Calculated properties

Task: estimate the DFT (r2SCAN) result for Li₃Nb₂O₆ (R32).
Answer: magnetization M 0.09 μB per atom

Q: What does r2SCAN+rVV10 give for B₃PS₂ (R3m)?
A: The cell volume per atom is 13.0 Å³/atom.